| Formula | Symmetry | Case | Method | Remark | Result |
|---|---|---|---|---|---|
| ordered Ga₀.₂₅Al₀.₇₅ | Cmmm | Hg dopant on an Al site (next to 8 Al and 4 Ga), 1 out of 24 | optB88-vdW | - | density of states within about 0.4 eV of the Fermi level 0.393 states/eV per atom |
| Ti5CN4 | C2/m | neutral N vacancy (site 1 of 2), 30-atom cell | DFT-LDA | - | density of states within about 0.4 eV of the Fermi level 0.355 states/eV per atom |
| HfTaS₂Te₂ | - | ultrathin sheet | DFT (PBE) | doubtful | density of states within about 0.4 eV of the Fermi level 0.442 states/eV per atom |
| B2 FeRh | Pm3̄m | - | DFT-LDA | doubtful | density of states within about 0.4 eV of the Fermi level 1.167 states/eV per atom; spin polarisation near the Fermi level -52.53 % |
| B2 AuZn | - | - | WC | - | density of states within about 0.4 eV of the Fermi level 0.234 states/eV per atom |
| LiTi₂O₄ | Imm2 | - | DFT (r2SCAN) | - | density of states within about 0.4 eV of the Fermi level 0.224 states/eV per atom |
| ZrTiSe4 | P2/m | La substituting for Zr, under +2.4% of biaxial strain in the (100) plane, 1 in 4 | PBE+D3(BJ) | - | density of states within about 0.4 eV of the Fermi level 0.229 states/eV per atom |
| Ag₉Ga₂Sn | P3̄ | - | DFT (r2SCAN) | - | density of states within about 0.4 eV of the Fermi level 0.297 states/eV per atom |